First-principles data

We ran r2SCAN on tetragonal InO₄Rb₂Sc [I-4, No. 82] and found that its density is 4.25 g/cm³, its energy above competing phases is 43 meV/atom and its cohesive energy is 4.70 eV/atom. We ran r2SCAN on tetragonal BiGe₂Mg₃Pt₃ [I-4m2, No. 119] and found that its density is 9.45 g/cm³, its energy above competing phases is 43 meV/atom, its cohesive energy is 4.17 eV/atom and its states at Fermi level is 0.40 per eV per atom. When FLi (Fm-3m) is measured, the cohesive energy is 849 kJ/mol (enthalpy of atomization). When FLi (cubic, Fm-3m) is measured, the density is 2.635 g/cm³ (293 K). When orthorhombic FLi [Cmc2₁, No. 36] is calculated with r2SCAN, the density is 2.15 g/cm³, the energy above competing phases is 41 meV/atom and the cohesive energy is 4.36 eV/atom. When tetragonal AuBrI₂ [I4/mcm, No. 140] is calculated with r2SCAN+rVV10, the density is 6.04 g/cm³, the energy above competing phases is 39 meV/atom and the cohesive energy is 2.10 eV/atom. We ran r2SCAN on orthorhombic NiO₂Sr [Cmcm, No. 63] and found that its density is 5.35 g/cm³, its energy above competing phases is 13 meV/atom and its cohesive energy is 5.11 eV/atom. When orthorhombic CuLuTe₂ [Pnma, No. 62] is calculated with r2SCAN+rVV10, the density is 7.68 g/cm³, the energy above competing phases is 40 meV/atom and the cohesive energy is 4.38 eV/atom. When monoclinic BiCH₃Cl₂ [Cm, No. 8] is calculated with optB86b-vdW, the density is 3.63 g/cm³ and the energy above competing phases is 122 meV/atom. When trigonal Mg₂N₂Sr [P-3m1, No. 164] is calculated with r2SCAN, the density is 3.81 g/cm³, the energy above competing phases is -30 meV/atom and the cohesive energy is 3.83 eV/atom. Experimentally, HgO (montroydite, Pnma) has a density of 11.1 g/cm³. We ran optB86b-vdW on HgO [F-43m] and found that its density is 9.99 g/cm³, its energy above competing phases is 165 meV/atom and its states at Fermi level is 0.09 per eV per atom. We ran r2SCAN+U on rhombohedral Co₃NiO₆ [R3, No. 146] and found that its density is 6.34 g/cm³ and its energy above competing phases is 68 meV/atom. When ScPdAl5 [P4/mmm] is calculated with PBEsol, the density is 4.00 g/cm³ and the states at Fermi level is 0.30 per eV per atom. We ran r2SCAN on GeF3 [P21/c] and found that its density is 3.81 g/cm³, its energy above competing phases is -1 meV/atom and its cohesive energy is 4.06 eV/atom. When hexagonal B₂LaRu₃ [P6/mmm, No. 191] is calculated with r2SCAN, the density is 9.42 g/cm³, the energy above competing phases is 52 meV/atom and the states at Fermi level is 0.64 per eV per atom. When monoclinic ScTe₆Tm₃ [C2/m, No. 12] is calculated with r2SCAN, the density is 6.71 g/cm³. When Tl4OF2 [R-3m] is calculated with r2SCAN+rVV10, the density is 9.06 g/cm³, the energy above competing phases is 142 meV/atom and the cohesive energy is 3.23 eV/atom. We ran PBEsol on tetragonal B₂KPt₂ [I4/mmm, No. 139] and found that its density is 8.62 g/cm³ and its states at Fermi level is 0.39 per eV per atom.